Computed values

Formula  Space group  Case  Functional  Result
UCuGa  P63/mmc  (11-20) surface, ending in UCuGa over UCuGa  DFT-r2SCAN  U surface-atom displacement along the outward normal, referenced to the slab center -0.03 angstrom; Ga surface-atom displacement along the outward normal, referenced to the slab center 0.09 angstrom; Cu surface-atom displacement along the outward normal, referenced to the slab center -0.11 angstrom
rhombohedral antimony triselenide  #166  (01-111) facet, top layer Se (out of SbSe), then Sb (out of SbSe) and Se  r²SCAN+rVV10  Se surface-atom displacement along the outward normal, referenced to the slab center -0.08 angstrom
orthorhombic LaIrIn4  #63  (100) facet, top layer LaIrIn4, then LaIrIn4  DFT-r2SCAN  Ir surface-atom displacement along the outward normal, referenced to the slab center -0.21 angstrom; La surface-atom displacement along the outward normal, referenced to the slab center -0.14 angstrom
SrMg2As2  P-3m1  (10-12) surface, ending in half a plane of Sr over Mg  r²SCAN+rVV10  Sr surface-atom displacement along the outward normal, referenced to the slab center -0.14 angstrom
AlB2-type BaGa2  #191  (10-10) facet, top layer a half layer of Ba, then Ga  DFT-r2SCAN  Ba surface-atom displacement along the outward normal, referenced to the slab center -0.06 angstrom
Rb3VO(CO3)(O2)2  Cm  (010) surface, ending in Rb over O  DFT-r2SCAN  Rb surface-atom displacement along the outward normal, referenced to the slab center -0.11 angstrom
monoclinic MnIr5  #10  (10-1) facet, top layer a half layer of Mn, then Ir  DFT-r2SCAN  Mn surface-atom displacement along the outward normal, referenced to the slab center -0.12 angstrom
tetragonal LiPd2Tl  #139  (101) facet, top layer a half layer of Li, then Pd  DFT-r2SCAN  Li surface-atom displacement along the outward normal, referenced to the slab center -0.12 angstrom
nine-layer rhombohedral barium ruthenate  -  (10-14) facet, top layer a half layer of O, then Ru  DFT-r2SCAN  O surface-atom displacement along the outward normal, referenced to the slab center 0.52 angstrom
tetragonal HfV2Ga4  #139  (101) facet, top layer 2 Ga, then V  DFT-r2SCAN  Ga surface-atom displacement along the outward normal, referenced to the slab center 0.02 angstrom
titanite (calcium titanium silicate)  #15  (100) facet, top layer O, then O and CaTiSiO  DFT-r2SCAN  O surface-atom displacement along the outward normal, referenced to the slab center -0.16 angstrom
orthorhombic ZrSb  #63  (001) facet, top layer Sb, then Zr  DFT-r2SCAN  Sb surface-atom displacement along the outward normal, referenced to the slab center 0.04 angstrom
orthorhombic BeB2C2  #59  (011) facet, top layer 2 C, then Be  DFT-r2SCAN  C surface-atom displacement along the outward normal, referenced to the slab center -0.35 angstrom
hexagonal GdCuGe  #194  (10-12) facet, top layer CuGe, then 2 Gd  DFT-r2SCAN  Ge surface-atom displacement along the outward normal, referenced to the slab center -0.12 angstrom; Cu surface-atom displacement along the outward normal, referenced to the slab center -0.20 angstrom
orthorhombic CdBeS2  #26  (010) facet, top layer Cd, then S  DFT-r2SCAN  Cd surface-atom displacement along the outward normal, referenced to the slab center -0.49 angstrom
trigonal InGeTe3  #162  (0001) facet, top layer 3 Te, then Ge  r²SCAN+rVV10  Te surface-atom displacement along the outward normal, referenced to the slab center 0.00 angstrom
orthorhombic Tb3Tl5  #63  (110) facet, top layer a half layer of Tl, then Tl  DFT-r2SCAN  Tl surface-atom displacement along the outward normal, referenced to the slab center 0.23 angstrom
PdBe5  F-43m  (100) surface, ending in half a plane of Be over 2 Be  DFT-r2SCAN  Be surface-atom displacement along the outward normal, referenced to the slab center -0.44 angstrom
tetragonal LaPd2Si2  #139  (001) facet, top layer a half layer of La, then Si  DFT-r2SCAN  La surface-atom displacement along the outward normal, referenced to the slab center -0.24 angstrom
HfZrN2  P63/mmc  (0001) surface, ending in half a plane of Zr over N  DFT-r2SCAN  Zr surface-atom displacement along the outward normal, referenced to the slab center -0.25 angstrom
B-Nb2O5  C2/c  (111) surface, ending in O over O and O  DFT-r2SCAN  O surface-atom displacement along the outward normal, referenced to the slab center 0.03 angstrom
EuCuOSe  P4/nmm  (001) surface, ending in half a plane of Cu over Se  DFT-r2SCAN  Cu surface-atom displacement along the outward normal, referenced to the slab center -0.82 angstrom
PbSe2  I4/mcm  (110) surface, ending in half a plane of Pb over Se  r²SCAN+rVV10  Pb surface-atom displacement along the outward normal, referenced to the slab center -0.39 angstrom
CaPdBN  P4/nmm  (100) surface, ending in CaPdBN over CaPdBN  DFT-r2SCAN  Ca surface-atom displacement along the outward normal, referenced to the slab center -0.23 angstrom; Pd surface-atom displacement along the outward normal, referenced to the slab center 0.04 angstrom; B surface-atom displacement along the outward normal, referenced to the slab center -0.02 angstrom; N surface-atom displacement along the outward normal, referenced to the slab center -0.28 angstrom